HSE06 on r²SCAN geometries predicts that an In atom (bonded to 6 O at 2.03 to 2.42 Å) in a-InGaZnO$_{4}$ at a low density of 5.53 g/cm³ (defect-free, quenched sample 4) (remark: such values missed their lab check, which had only other elements; a learned potential made the glass) has a C_Q(¹¹⁵In) of -202 MHz.